{"compound": "Rb2KI2", "space_group": "P3m1", "system": "(01-13) surface", "method": "r2SCAN+rVV10", "γ_surf [J/m²]": 0.1}
{"compound": "SrNi5P3", "space_group": "Cmcm", "system": "(001) surface, no spin", "method": "DFT (r2SCAN)", "γ_surf [J/m²]": 1.4}
{"compound": "Pa-Fe-Al compound PaFe₂Al", "space_group": "Fm3̄m", "system": "(100) slab", "method": "DFT (r2SCAN)", "remark": "perhaps lowered by a distortion", "γ_surf [J/m²]": 1.6}
{"compound": "Cs-Mg-Au compound Cs₂MgAu₄", "space_group": "Pnma", "system": "(111) slab", "method": "DFT (r2SCAN)", "remark": "perhaps lowered by a distortion", "γ_surf [J/m²]": 0.3}